DFT results

r²SCAN+rVV10 gives an adatom of In on free-standing monolayer 2H-MoS2 (remark: depends on the cell's size; a carrier spreads over the cell; not checked against measurements) a binding energy of the free neutral atom to the sheet (positive if bound) of 1.50 eV.
HSE06 hybrid DFT predicts that interstitial C inside the layer in free-standing monolayer 2H-MoSe2 (remark: the same atoms are lower as another defect; not checked against measurements) has a binding energy of the free neutral atom to the sheet (positive if bound) of 3.82 eV.
rev-vdW-DF2 gives an adatom of Hf on free-standing monolayer 2H-MoTe2 (remark: the same atoms are lower as another defect; not checked against measurements) a binding energy of the free neutral atom to the sheet (positive if bound) of 1.93 eV.